crystal  theory  remark  surface reaction energy ΔE, each adsorbate in its own cell [eV]
decomposition of surface-bound CH$_3$CH$_2$I to surface-bound C$_2$H$_5$ and iodine adatom on Ru(0001)  optB88-vdW//rev-vdW-DF2  not checked against measurements  -1.51